First-principles data

r2SCAN run on BiSb₃W₂O₁₂ (Cm) (remark: doubtful: it includes the strain energy of another functional's geometry) finished: energy of mixing from Bi2WO6 and Sb2WO6 in the C2/m structure = 7.897 meV/atom